{"compound": "Fr₂KGaCl₆", "space_group": "Fm3̄m, No. 225", "method": "r²SCAN", "energy of formation [eV per atom]": -1.91}
{"compound": "Cd₃ZnS₃Se", "space_group": "R3m, No. 160", "method": "LDA", "remark": "doubtful: it includes the strain energy of another functional's geometry", "energy of formation [eV per atom]": -0.60}
{"compound": "Mg₄In₄Al", "space_group": "Cm, No. 8", "method": "PET-OMAD-S (machine-learned potential)", "energy of formation [eV per atom]": -0.04}
{"compound": "Cd₂MgWO₆", "space_group": "P2₁/c, No. 14", "method": "WC", "remark": "doubtful: it includes the strain energy of another functional's geometry", "energy of formation [eV per atom]": -1.88}
{"compound": "RbAsH₄", "space_group": "C2, No. 5", "method": "WC", "remark": "doubtful: it includes the strain energy of another functional's geometry", "energy of formation [eV per atom]": 0.04}
{"compound": "ZrCoAs", "space_group": "P4/nmm, No. 129", "method": "OFR2", "energy of formation [eV per atom]": -0.27}
{"compound": "Mn₅Al₆", "space_group": "Immm, No. 71", "method": "r²SCAN", "remark": "doubtful", "energy of formation [eV per atom]": -0.27}
{"compound": "NbSn₂PtS₈", "space_group": "P2/m, No. 10", "method": "rev-vdW-DF2", "energy of formation [eV per atom]": -0.59}